Simulation summary

hafnium oxide, hafnium recoil atom, monoclinic baddeleyite structure, axes a < b < c, β = 99°, bonded to 7 O, 192-atom cell at 0 K, kicked along [-1 0.71 -0.52], 22° from pointing at a bonded neighbour, on a line that passes 0.8 Å from the O atom 4.9 Å ahead; r²SCAN molecular dynamics; peak kinetic energy of any non-PKA atom (35.7 eV recoil): 6.0 eV
boron nitride [F-43m], nitrogen recoil atom, bonded to 4 B, 184-atom cell at 0 K, kicked along [-0.2 -1 -0.57], 29° from pointing at a bonded neighbour, on a line that passes 0.8 Å from the B atom 1.4 Å ahead; r²SCAN molecular dynamics; peak kinetic energy of any non-PKA atom (11.9 eV recoil): 2.5 eV; peak kinetic energy of any non-PKA atom (17.2 eV recoil): 3.8 eV; peak kinetic energy of any non-PKA atom (24.8 eV recoil): 5.5 eV; peak kinetic energy of any non-PKA atom (29.7 eV recoil): 6.5 eV; peak kinetic energy of any non-PKA atom (32.6 eV recoil): 7.1 eV; peak kinetic energy of any non-PKA atom (35.7 eV recoil): 7.6 eV